Simulation summary

| crystal | symmetry | method | remark | hole mass (harmonic mean over directions) [m_e] |
|---|---|---|---|---|
| GaInSe2 | C2/m | r2SCAN+D4 | - | 0.316 |
| K2SBr5Cl | I4mm | WC | doubtful | 0.916 |